Calculated properties

## MgSnZnO3 (P3m1)
GGA-PBEsol results
formation energy: -1.7 eV atom⁻¹